First-principles data

DD-PBE0 on HSE06 geometries run on BN in F-43m, no. 216, carbon–oxygen complex (C_B–O_N), charge -1, spin 1/2, about Cs symmetry, nucleus: B with 4 N at 1.52 to 1.59 Å, 2.11 Å from the atom with the most spin, mean of 2 alike finished: isotropic ¹¹B hyperfine coupling constant = 11.0 MHz, dipolar hyperfine coupling T of ¹¹B (A∥ = a_iso + 2T) = 1.06 MHz, ¹¹B quadrupolar coupling constant C_Q = 0.33 MHz, Voronoi spin population of the atom = 0.014 electrons